DFT results

[r2SCAN meta-GGA] monoclinic AuBaF6K (space group C2): mean K-site bond distance (CN = 4) = 2.684 angstrom
[WC] Ca2PdAu (space group Fm-3m), -1% biaxial strain in the (110) plane: calculated electronic band gap = 0.00 eV